{"formula": "orthorhombic NiSi", "sg": "Pnma, no. 62", "case": "Ru randomly substituted for Ni, 6.2 per 100 lattice sites, or 12% of the Ni sites, atoms at rest, averaged over directions", "xc": "r2SCAN + Kubo-Greenwood on PBEsol geometries", "remark": "a cell changed shape, which a film might not allow", "residual resistivity [μΩ cm]": 87.6, "residual resistivity per defect concentration [μΩ cm per % of sites]": 14}